Computed values

Within DFT-r2SCAN, an O vacancy holding one H in amorphous In-Zn oxide (In:Zn = 1:2) (mean over sites) (remark: a learned potential made the glass; not checked against measurements) is found to have a reaction energy (eV/H) for vacancy filling from gaseous H2, empty q = 0, filled q = +1, Fermi level pinned at the CBM, negative = favorable of -0.81 eV and a reaction energy (eV/H) for vacancy filling from gaseous H2, empty q = +2, filled q = +1, Fermi level pinned at the CBM, negative = favorable of -0.07 eV. Within DFT-HSE06, substitutional hydrogen on an oxygen site (H_O) in amorphous InGaZnO4 (mean over 7 sites with 1 In + 1 Ga + 1 Zn around the site) (remark: a learned potential made the glass; not checked against measurements) is found to have a reaction energy (eV/H) for vacancy filling from gaseous H2, empty q = 0, filled q = +1, Fermi level pinned at the CBM, negative = favorable of -0.53 eV and a reaction energy (eV/H) for vacancy filling from gaseous H2, empty q = +2, filled q = +1, Fermi level pinned at the CBM, negative = favorable of -0.50 eV. an H-occupied O vacancy in amorphous Ga-Zn oxide with Ga:Zn = 1:2 (mean over sites) was studied in DFT-HSE06 (remark: a learned potential made the glass; not checked against measurements), where its reaction energy (eV/H) for vacancy filling from gaseous H2, empty q = 0, filled q = +1, Fermi level pinned at the CBM, negative = favorable equals -0.05 eV and its reaction energy (eV/H) for vacancy filling from gaseous H2, empty q = +2, filled q = +1, Fermi level pinned at the CBM, negative = favorable equals -1.10 eV. Within HISS, an O vacancy occupied by a single H atom in amorphous In-Ga-Zn-O (In:Ga:Zn = 2:1:2) (mean over sites) (remark: a learned potential made the glass; not checked against measurements) is found to have a reaction energy (eV/H) for vacancy filling from gaseous H2, empty q = 0, filled q = +1, Fermi level pinned at the CBM, negative = favorable of -0.38 eV and a reaction energy (eV/H) for vacancy filling from gaseous H2, empty q = +2, filled q = +1, Fermi level pinned at the CBM, negative = favorable of -1.01 eV. an O vacancy occupied by two H in amorphous In-Ga-Zn oxide with In:Ga:Zn = 2:3:1 (mean over sites) was studied in HISS (remark: a learned potential made the glass; not checked against measurements), where its reaction energy (eV/H) for vacancy filling from gaseous H2, empty q = 0, filled q = 0, Fermi level pinned at the CBM, negative = favorable equals 0.15 eV and its reaction energy (eV/H) for vacancy filling from gaseous H2, empty q = +2, filled q = 0, Fermi level pinned at the CBM, negative = favorable equals -0.34 eV. an O vacancy occupied by a single H atom in amorphous In-Ga-Zn-O (In:Ga:Zn = 1:4:1) (mean over sites) was studied in HSE06 (relaxed in HSE06) (remark: a learned potential made the glass; not checked against measurements), where its reaction energy (eV/H) for vacancy filling from gaseous H2, empty q = 0, filled q = +1, Fermi level pinned at the CBM, negative = favorable equals -0.10 eV and its reaction energy (eV/H) for vacancy filling from gaseous H2, empty q = +2, filled q = +1, Fermi level pinned at the CBM, negative = favorable equals -0.87 eV. Within DD-PBE0, a V_O+2H complex in a-GaZnO (Ga:Zn = 1:5) (mean over sites) (remark: a learned potential made the glass; not checked against measurements) is found to have a reaction energy (eV/H) for vacancy filling from gaseous H2, empty q = 0, filled q = 0, Fermi level pinned at the CBM, negative = favorable of -0.05 eV and a reaction energy (eV/H) for vacancy filling from gaseous H2, empty q = +2, filled q = 0, Fermi level pinned at the CBM, negative = favorable of -0.92 eV. an O vacancy occupied by two H in amorphous In-Ga-Zn oxide with In:Ga:Zn = 1:1:2 (mean over sites) was studied in DFT-r2SCAN (remark: a learned potential made the glass; not checked against measurements), where its reaction energy (eV/H) for vacancy filling from gaseous H2, empty q = 0, filled q = 0, Fermi level pinned at the CBM, negative = favorable equals 0.13 eV and its reaction energy (eV/H) for vacancy filling from gaseous H2, empty q = +2, filled q = 0, Fermi level pinned at the CBM, negative = favorable equals 0.07 eV. Within DFT-r2SCAN, an O vacancy occupied by two H in amorphous In-Ga-Zn oxide with In:Ga:Zn = 1:2:1 (mean over sites) (remark: a learned potential made the glass; not checked against measurements) is found to have a reaction energy (eV/H) for vacancy filling from gaseous H2, empty q = 0, filled q = 0, Fermi level pinned at the CBM, negative = favorable of 0.10 eV and a reaction energy (eV/H) for vacancy filling from gaseous H2, empty q = +2, filled q = 0, Fermi level pinned at the CBM, negative = favorable of 0.07 eV. Within DFT-HSE06, an O vacancy occupied by a single H atom in amorphous In-Ga-Zn-O (In:Ga:Zn = 5:1:6) (mean over sites) (remark: a learned potential made the glass; not checked against measurements) is found to have a reaction energy (eV/H) for vacancy filling from gaseous H2, empty q = 0, filled q = +1, Fermi level pinned at the CBM, negative = favorable of -0.50 eV and a reaction energy (eV/H) for vacancy filling from gaseous H2, empty q = +2, filled q = +1, Fermi level pinned at the CBM, negative = favorable of -0.21 eV. an O vacancy holding one H in amorphous In-Ga oxide (In:Ga = 1:5) (mean over sites) was studied in DD-PBE0 (remark: a learned potential made the glass; not checked against measurements), where its reaction energy (eV/H) for vacancy filling from gaseous H2, empty q = 0, filled q = +1, Fermi level pinned at the CBM, negative = favorable equals 0.44 eV and its reaction energy (eV/H) for vacancy filling from gaseous H2, empty q = +2, filled q = +1, Fermi level pinned at the CBM, negative = favorable equals -1.45 eV. Within DD-PBE0, an O vacancy occupied by two H in amorphous In-Ga-Zn oxide with In:Ga:Zn = 2:1:1 (mean over sites) (remark: a learned potential made the glass; not checked against measurements) is found to have a reaction energy (eV/H) for vacancy filling from gaseous H2, empty q = 0, filled q = 0, Fermi level pinned at the CBM, negative = favorable of 0.22 eV and a reaction energy (eV/H) for vacancy filling from gaseous H2, empty q = +2, filled q = 0, Fermi level pinned at the CBM, negative = favorable of -0.22 eV. Within DFT-r2SCAN, an O vacancy holding one H in amorphous In-Ga oxide (In:Ga = 3:1) (mean over sites) (remark: a learned potential made the glass; not checked against measurements) is found to have a reaction energy (eV/H) for vacancy filling from gaseous H2, empty q = 0, filled q = +1, Fermi level pinned at the CBM, negative = favorable of -0.72 eV and a reaction energy (eV/H) for vacancy filling from gaseous H2, empty q = +2, filled q = +1, Fermi level pinned at the CBM, negative = favorable of 0.12 eV.